tetragonal CoMn8 in I4/mmm, No. 139; PET-OMat-S (machine-learned potential) (remark: not the ground state); minimum optical phonon frequency ω_min at the Γ point (imaginary modes negative): 133.0 1/cm
(001) orthorhombic Pd3K2Te4 surface in Fmmm, No. 69, 13.5 Å thick film; optB88-vdW; ionisation energy: 3.67 eV
Fe2Co5NiPd4 in Cm; PET-OMat-S (machine-learned potential); V/N: 12.7 Å^3/atom
rhombohedral Ni9LaMg2 in R-3m, No. 166, neutral vacant nickel site (site 1 of 3), 36-site supercell, all Δμ = 0 relative to the elemental phases; PET-OMat-S (machine-learned potential); ΔEf: 1.59 eV
(10-10) hexagonal Rh3Ta surface in P6_3/mmc, No. 194, 9.5 Å thick film; TM; E_vac − EF: 4.52 eV
BaAgBiTe3 in P21/m, (010) surface, 6.8 Å film; HLE16; ionisation energy: 5.55 eV
(110) tetragonal AuZr8 surface in I4/mmm, No. 139, 13.5 Å thick film; HSE06; D(E) averaged from about 0.2 eV below to about 0.2 eV above EF: 1.113 states/eV per atom
orthorhombic SnPbZn2Rb4 in Amm2, No. 38; MACE-MPA-0 (machine-learned potential); bulk elastic modulus: 10 GPa
(001) tetragonal Li2O surface in P4_2/mnm, No. 136, 9.2 Å thick film; HSE06; ionisation energy: 5.79 eV
trigonal Zn8RuMg3 in P3m1, No. 156, tin atom occupying a magnesium lattice site (next to 1 Mg, 3 Ru and 12 Zn), 1 of 9 replaced; SevenNet-0 (machine-learned potential); substitutional energy: 0.77 eV
monoclinic Al3Ga2In2As7 in Cm, No. 8, magnesium atom occupying an aluminum lattice site (site 3 of 3), 1 of 9 replaced; r2SCAN; substitutional energy: 0.64 eV
monoclinic ordered In0.5Ga0.5Al2NP2 in Cm, No. 8; r2SCAN; bulk elastic modulus: 107 GPa